{"formula": "the reaction COOH* → CO2* + H* on Al/Co-terminated CoAl(110)", "xc": "harmonic transition-state theory on rev-vdW-DF2", "remark": "this method missed its lab check on barriers", "decadic logarithm of the forward rate coefficient in s⁻¹ at 200 °C": 4.1, "decadic logarithm of the forward rate coefficient in s⁻¹ at 300 °C": 5.7, "decadic logarithm of the forward rate coefficient in s⁻¹ at 400 °C": 6.8, "log10 of the reverse rate coefficient in s⁻¹ per surface site at 300 °C, for unit coverages of the reacting species": -0.1}
{"formula": "elementary step Al(CH2CHCH2)Cl2* → Al(CH2CHCH2)Cl* + Cl* at the Al/Ni-terminated (110) surface of NiAl", "xc": "harmonic transition-state theory on RPBE//rev-vdW-DF2", "decadic logarithm of the forward rate coefficient in s⁻¹ at 200 °C": 9.8, "decadic logarithm of the forward rate coefficient in s⁻¹ at 300 °C": 10.4, "decadic logarithm of the forward rate coefficient in s⁻¹ at 400 °C": 10.9, "log10 of the reverse rate coefficient in s⁻¹ per surface site at 300 °C, for unit coverages of the reacting species": 13.0, "log10 of the reaction probability per incident gas molecule at 300 °C": -3.2}
{"formula": "reaction Ru(cyclo[C(C(CH3)2)CHCHC(CH3)CHCH])* → Ru* + cyclo[C(C(CH3)2)CHCHC(CH3)CHCH]* on Ru(10-11)", "xc": "harmonic transition-state theory on r2SCAN+rVV10//rev-vdW-DF2", "remark": "the same calculation in rev-vdW-DF2 missed its lab check on barriers", "decadic logarithm of the forward rate coefficient in s⁻¹ at 200 °C": -1.5, "decadic logarithm of the forward rate coefficient in s⁻¹ at 300 °C": 0.9, "decadic logarithm of the forward rate coefficient in s⁻¹ at 400 °C": 2.6, "log10 of the reverse rate coefficient in s⁻¹ per surface site at 300 °C, for unit coverages of the reacting species": 0.1}
{"formula": "scission of CNH2* into CNH* and H* on the (011) face of IrSi terminated by Si (axes b < a < c)", "xc": "harmonic transition-state theory on RPBE//rev-vdW-DF2", "decadic logarithm of the forward rate coefficient in s⁻¹ at 200 °C": 0.6, "decadic logarithm of the forward rate coefficient in s⁻¹ at 300 °C": 2.7, "decadic logarithm of the forward rate coefficient in s⁻¹ at 400 °C": 4.2, "log10 of the reverse rate coefficient in s⁻¹ per surface site at 300 °C, for unit coverages of the reacting species": 2.4}
{"formula": "bond cleavage in CH3C(CH2)CH3* yielding CH3C(CH2)CH2* and H* on the Mo/N-terminated (001) facet of β-phase Mo2N", "xc": "harmonic transition-state theory on RPBE//rev-vdW-DF2", "decadic logarithm of the forward rate coefficient in s⁻¹ at 200 °C": 8.1, "decadic logarithm of the forward rate coefficient in s⁻¹ at 300 °C": 8.8, "decadic logarithm of the forward rate coefficient in s⁻¹ at 400 °C": 9.4, "log10 of the reverse rate coefficient in s⁻¹ per surface site at 300 °C, for unit coverages of the reacting species": 5.4, "log10 of the reaction probability per incident gas molecule at 300 °C": -7.8}
{"formula": "the reaction H2* → 2 H* on Ir(111)", "xc": "harmonic transition-state theory on RPBE//rev-vdW-DF2", "remark": "a stray imaginary mode, so a lower structure may lie near; the saddle is mainly another motion than the bond's breaking", "decadic logarithm of the forward rate coefficient in s⁻¹ at 200 °C": 9.6, "decadic logarithm of the forward rate coefficient in s⁻¹ at 300 °C": 9.9, "decadic logarithm of the forward rate coefficient in s⁻¹ at 400 °C": 10.1, "log10 of the reverse rate coefficient in s⁻¹ per surface site at 300 °C, for unit coverages of the reacting species": 6.7, "log10 of the reaction probability per incident gas molecule at 300 °C": -1.7}
{"formula": "H2* → 2 H* on O-precovered Mo(110) (10.7 O/nm²)", "case": "1.12 nm² cell", "xc": "harmonic transition-state theory on optB88-vdW//rev-vdW-DF2", "remark": "the same calculation in rev-vdW-DF2 missed its lab check on clean surfaces' barriers; the layer has a lower arrangement that the search missed", "decadic logarithm of the forward rate coefficient in s⁻¹ at 200 °C": 11.6, "decadic logarithm of the forward rate coefficient in s⁻¹ at 300 °C": 11.8, "decadic logarithm of the forward rate coefficient in s⁻¹ at 400 °C": 11.9, "log10(reaction probability per collision from the gas) at 300 °C, site blocking by the layer ignored": -1.9}
{"formula": "the reaction Ti(N(CH3)2)* → Ti(CH3NCH2)* + H* on Si-terminated C54-TiSi2(111)", "xc": "harmonic transition-state theory on r2SCAN+rVV10//rev-vdW-DF2", "remark": "the same calculation in rev-vdW-DF2 missed its lab check on barriers; the barrier may be too low, as DFT didn't follow the whole path", "decadic logarithm of the forward rate coefficient in s⁻¹ at 200 °C": 2.3, "decadic logarithm of the forward rate coefficient in s⁻¹ at 300 °C": 4.1, "decadic logarithm of the forward rate coefficient in s⁻¹ at 400 °C": 5.3, "log10 of the reverse rate coefficient in s⁻¹ per surface site at 300 °C, for unit coverages of the reacting species": 8.7}
{"formula": "*CH3CH(CH3)O → *CH3CHCH3 + *O on Al3Ti(110) (Al-terminated)", "xc": "harmonic transition-state theory on optB88-vdW//rev-vdW-DF2", "remark": "the same calculation in rev-vdW-DF2 missed its lab check on barriers; the barrier may be too low, as DFT didn't follow the whole path", "decadic logarithm of the forward rate coefficient in s⁻¹ at 200 °C": 7.4, "decadic logarithm of the forward rate coefficient in s⁻¹ at 300 °C": 8.5, "decadic logarithm of the forward rate coefficient in s⁻¹ at 400 °C": 9.3, "log10 of the reverse rate coefficient in s⁻¹ per surface site at 300 °C, for unit coverages of the reacting species": 0.9}
{"formula": "CH3C(O)2CHC(CH3)O(a) → CH3C(O)2CHC(CH2)O(a) + H(a) on the Rh(211) facet", "xc": "harmonic transition-state theory on RPBE//rev-vdW-DF2", "decadic logarithm of the forward rate coefficient in s⁻¹ at 200 °C": 8.1, "decadic logarithm of the forward rate coefficient in s⁻¹ at 300 °C": 8.9, "decadic logarithm of the forward rate coefficient in s⁻¹ at 400 °C": 9.4, "log10 of the reverse rate coefficient in s⁻¹ per surface site at 300 °C, for unit coverages of the reacting species": 6.1}
{"formula": "elementary step SiH3I* → SiH2I* + H* on the Ni-terminated (100) surface of δ-Ni2Si (axes b < a < c)", "xc": "harmonic transition-state theory on r2SCAN+rVV10//rev-vdW-DF2", "remark": "the same calculation in rev-vdW-DF2 missed its lab check on barriers; it probably has a faster way to split", "decadic logarithm of the forward rate coefficient in s⁻¹ at 200 °C": 13.0, "decadic logarithm of the forward rate coefficient in s⁻¹ at 300 °C": 13.1, "decadic logarithm of the forward rate coefficient in s⁻¹ at 400 °C": 13.1, "log10 of the reaction probability per incident gas molecule at 300 °C": 0.0}
{"formula": "the reaction Ta(NH2)F2* → Ta(NH)F2* + H* on N-terminated ε-TaN(10-11)", "xc": "harmonic transition-state theory on optB88-vdW//rev-vdW-DF2", "remark": "the same calculation in rev-vdW-DF2 missed its lab check on barriers", "decadic logarithm of the forward rate coefficient in s⁻¹ at 200 °C": 2.4, "decadic logarithm of the forward rate coefficient in s⁻¹ at 300 °C": 4.2, "decadic logarithm of the forward rate coefficient in s⁻¹ at 400 °C": 5.5, "log10 of the reverse rate coefficient in s⁻¹ per surface site at 300 °C, for unit coverages of the reacting species": -6.8}
{"formula": "cleavage of surface-bound BN into adsorbed B and N atoms on the Al-terminated (110) facet of γ-TiAl", "xc": "harmonic transition-state theory on RPBE//rev-vdW-DF2", "decadic logarithm of the forward rate coefficient in s⁻¹ at 200 °C": 4.0, "decadic logarithm of the forward rate coefficient in s⁻¹ at 300 °C": 5.6, "decadic logarithm of the forward rate coefficient in s⁻¹ at 400 °C": 6.8, "log10 of the reverse rate coefficient in s⁻¹ per surface site at 300 °C, for unit coverages of the reacting species": 5.3}
{"formula": "the reaction CH3CCH2* → CH2CCH2* + H* on Al/Ir-terminated IrAl(110)", "xc": "harmonic transition-state theory on optB88-vdW//rev-vdW-DF2", "remark": "the same calculation in rev-vdW-DF2 missed its lab check on barriers", "decadic logarithm of the forward rate coefficient in s⁻¹ at 200 °C": 6.2, "decadic logarithm of the forward rate coefficient in s⁻¹ at 300 °C": 7.3, "decadic logarithm of the forward rate coefficient in s⁻¹ at 400 °C": 8.2, "log10 of the reverse rate coefficient in s⁻¹ per surface site at 300 °C, for unit coverages of the reacting species": 5.5}
{"formula": "reaction Ti(CH3CH(CH3)O)2* + H* → Ti(CH3CH(CH3)O)* + CH3CH(CH3)OH* on N/Ti-terminated TiN(100)", "xc": "harmonic transition-state theory on r2SCAN+rVV10//rev-vdW-DF2", "remark": "the same calculation in rev-vdW-DF2 missed its lab check on barriers", "log₁₀(k1/s⁻¹), forward step, per site with θ = 1 for each adsorbed reactant, T = 200 °C": -14.9, "log₁₀(k1/s⁻¹), forward step, per site with θ = 1 for each adsorbed reactant, T = 300 °C": -10.0, "log₁₀(k1/s⁻¹), forward step, per site with θ = 1 for each adsorbed reactant, T = 400 °C": -6.5, "log10 of the reverse rate coefficient in s⁻¹ per surface site at 300 °C, for unit coverages of the reacting species": 10.1}
{"formula": "the reaction CH2CC* → CHCC* + H* on Si-terminated CoSi2(111)", "xc": "harmonic transition-state theory on rev-vdW-DF2", "remark": "this method missed its lab check on barriers", "decadic logarithm of the forward rate coefficient in s⁻¹ at 200 °C": 2.9, "decadic logarithm of the forward rate coefficient in s⁻¹ at 300 °C": 4.7, "decadic logarithm of the forward rate coefficient in s⁻¹ at 400 °C": 6.0, "log10 of the reverse rate coefficient in s⁻¹ per surface site at 300 °C, for unit coverages of the reacting species": 6.8}
{"formula": "reaction H2* → 2 H* on Ni/Si-terminated NiSi(111) precovered with 2.6 Si per nm²", "case": "1.16 nm² cell", "xc": "harmonic transition-state theory on optB88-vdW//rev-vdW-DF2", "remark": "the same calculation in rev-vdW-DF2 missed its lab check on clean surfaces' barriers", "decadic logarithm of the forward rate coefficient in s⁻¹ at 200 °C": 4.0, "decadic logarithm of the forward rate coefficient in s⁻¹ at 300 °C": 4.9, "decadic logarithm of the forward rate coefficient in s⁻¹ at 400 °C": 5.4, "log10 of the reverse rate coefficient in s⁻¹ per surface site at 300 °C, for unit coverages of the reacting species": 3.3, "log10 of the reaction probability per incident gas molecule at 300 °C": -6.0}
{"formula": "splitting of chemisorbed MoBr3 into adsorbed MoBr2 and a bromine adatom on Si-terminated MoSi2(112) with the tetragonal structure", "xc": "harmonic transition-state theory on r2SCAN+rVV10//rev-vdW-DF2", "remark": "the same calculation in rev-vdW-DF2 missed its lab check on barriers", "decadic logarithm of the forward rate coefficient in s⁻¹ at 200 °C": 11.5, "decadic logarithm of the forward rate coefficient in s⁻¹ at 300 °C": 11.6, "decadic logarithm of the forward rate coefficient in s⁻¹ at 400 °C": 11.7, "log10 of the reverse rate coefficient in s⁻¹ per surface site at 300 °C, for unit coverages of the reacting species": 7.2}
{"formula": "the reaction AlH3Br* + ScBr2* → AlH2Br* + ScHBr2* on Al/Sc-terminated Al3Sc(111)", "xc": "harmonic transition-state theory on rev-vdW-DF2", "remark": "this method missed its lab check on barriers; a lower minimum lies just before the saddle; further bonds break past the saddle", "log₁₀(k1/s⁻¹), forward step, per site with θ = 1 for each adsorbed reactant, T = 200 °C": 13.0, "log₁₀(k1/s⁻¹), forward step, per site with θ = 1 for each adsorbed reactant, T = 300 °C": 13.1, "log₁₀(k1/s⁻¹), forward step, per site with θ = 1 for each adsorbed reactant, T = 400 °C": 13.1}
{"formula": "scission of PtF5* into PtF4* and F* on the (011) face of PtSi terminated by Si (axes b < a < c)", "xc": "harmonic transition-state theory on optB88-vdW//rev-vdW-DF2", "remark": "the same calculation in rev-vdW-DF2 missed its lab check on barriers; the path may rise further; only an estimate, as no saddle converged; further bonds break past the saddle", "decadic logarithm of the forward rate coefficient in s⁻¹ at 200 °C": 12.7, "decadic logarithm of the forward rate coefficient in s⁻¹ at 300 °C": 12.7, "decadic logarithm of the forward rate coefficient in s⁻¹ at 400 °C": 12.7, "log10 of the reverse rate coefficient in s⁻¹ per surface site at 300 °C, for unit coverages of the reacting species": -12.9}
{"formula": "reaction SiClI3* → SiClI2* + I* on Si-terminated ZrSi2(021) (axes c < a < b)", "xc": "harmonic transition-state theory on optB88-vdW//rev-vdW-DF2", "remark": "the same calculation in rev-vdW-DF2 missed its lab check on barriers; the path may rise further; only an estimate, as no saddle converged", "decadic logarithm of the forward rate coefficient in s⁻¹ at 200 °C": 12.9, "decadic logarithm of the forward rate coefficient in s⁻¹ at 300 °C": 12.7, "decadic logarithm of the forward rate coefficient in s⁻¹ at 400 °C": 12.6, "log10 of the reverse rate coefficient in s⁻¹ per surface site at 300 °C, for unit coverages of the reacting species": -1.7, "log10 of the reaction probability per incident gas molecule at 300 °C": 0.0}
{"formula": "NH3* → NH2* + H* on Si-terminated HfSi(210) (b < c < a)", "xc": "harmonic transition-state theory on optB88-vdW//rev-vdW-DF2", "remark": "the same calculation in rev-vdW-DF2 missed its lab check on barriers", "decadic logarithm of the forward rate coefficient in s⁻¹ at 200 °C": 1.4, "decadic logarithm of the forward rate coefficient in s⁻¹ at 300 °C": 3.3, "decadic logarithm of the forward rate coefficient in s⁻¹ at 400 °C": 4.6, "log10 of the reverse rate coefficient in s⁻¹ per surface site at 300 °C, for unit coverages of the reacting species": 5.2, "log10 of the reaction probability per incident gas molecule at 300 °C": -1.1}
{"formula": "the reaction Cu(hfac)(vtms)* → Cu(vtms)* + hfac* on Cu(111)", "case": "hfac: hexafluoroacetylacetonate, vtms: vinyltrimethylsilane, SiC5H12", "xc": "harmonic transition-state theory on optB88-vdW//rev-vdW-DF2", "remark": "the same calculation in rev-vdW-DF2 missed its lab check on barriers", "decadic logarithm of the forward rate coefficient in s⁻¹ at 200 °C": 9.4, "decadic logarithm of the forward rate coefficient in s⁻¹ at 300 °C": 10.3, "decadic logarithm of the forward rate coefficient in s⁻¹ at 400 °C": 10.9, "log10 of the reaction probability per incident gas molecule at 300 °C": 0.0}
{"formula": "the reaction HCHO* → HCO* + H* on Si-terminated Mo3Si(110)", "xc": "harmonic transition-state theory on rev-vdW-DF2", "remark": "this method missed its lab check on barriers", "decadic logarithm of the forward rate coefficient in s⁻¹ at 200 °C": 8.1, "decadic logarithm of the forward rate coefficient in s⁻¹ at 300 °C": 9.0, "decadic logarithm of the forward rate coefficient in s⁻¹ at 400 °C": 9.6, "log10 of the reverse rate coefficient in s⁻¹ per surface site at 300 °C, for unit coverages of the reacting species": 11.5, "log10 of the reaction probability per incident gas molecule at 300 °C": 0.0}